Simulation summary

Formula, Case, Functional, Remark, Result
α-cristobalite SiO₂(101) surface with 4.9 single silanol groups/nm², "reaction Mg-O-H* + TiCl4 → Mg-O-TiCl3* + HCl (next cycle's ligand exchange; following O-H* + MgCp2 → O-Mg(C5H5)* + CpH and then O-Mg(C5H5)* + H2O → O-Mg(OH)* + CpH; the grafted Mg is bonded to two O and one OH of the surface), calculated in a cell of 1.63 square nanometers", RPBE//r²SCAN+rVV10, r2SCAN+rVV10 missed its lab check on barriers; the reference surface relaxed to a lower form; the starting fragment isn't quite the equation's, TS energy relative to isolated reactants 0.17 eV; reverse barrier from the adsorbed products 0.41 eV
Ta(CH₃OH)(CH₃O)₃(NH₂)/ε-TaN(101̄1) (N-terminated surface), -, rev-vdW-DF2, this method missed its lab check, "E_form (ref. Ta(s), CH₄(g), H₂O(g), NH₃(g), H₂(g)) -3.00 eV"